{"formula": "LiPd2Ag", "sg": "I4/mmm", "xc": "DFT (r2SCAN)", "modulus of elasticity in shear [GPa]": 38, "E [GPa]": 103}
{"formula": "Ti7GeV16O56", "sg": "R-3", "xc": "DFT (r2SCAN)", "total magnetic moment per atom [Bohr magnetons per atom]": 0.0}